DFT results

1. fluorite-type NiSi$_2$(111)/trigonal Ge$_2$Sb$_2$Te$_5$(0001): r2SCAN+rVV10 (remark: this method failed a lab check: work of separation) work of separation 0.54 J/m²
2. orthorhombic InOF(101)/zinc-blende AlSb(110): r2SCAN+rVV10 work of separation 1.52 J/m², shortest distance across 1.75 Å, interface dipole 0.11 eV
3. Fd-3m LaPt2(110) on P-62m CaP(10-10): r2SCAN+rVV10 (remark: this method failed a lab check: work of separation) work of separation 2.61 J/m²
4. orthorhombic BaSiN$_2$(010)/rhombohedral KLaO$_2$(10-14): r2SCAN+rVV10 work of separation 0.66 J/m², shortest distance across 2.67 Å, interface dipole -0.57 eV